First-principles data

Calculations on Al(CH3) adsorbed on Al-terminated Ni2Al3(10-11) with rev-vdW-DF2 yield a shortest bond from adsorbate Al to surface Al of 2.61 Å, a Al-C bond length within the adsorbate of 1.98 Å and a C-H bond length within the adsorbate of 1.10 Å.
With rev-vdW-DF2, we obtain for AlH(CH3)(ads) on (Al,Sc)-terminated Al3Sc(111) with Br preadsorbed at 8.6 nm⁻² (1.16 nm² cell) (remark: an adsorbed state may be short-lived) a shortest bond from adsorbate Al to surface Al of 2.83 Å, a shortest bond from adsorbate Al to surface Sc of 2.86 Å, a shortest bond from adsorbate H to surface Sc of 1.96 Å, a Al-C bond length within the adsorbate of 1.96 Å, a C-H bond length within the adsorbate of 1.10 Å and a Al-H bond length within the adsorbate of 1.75 Å.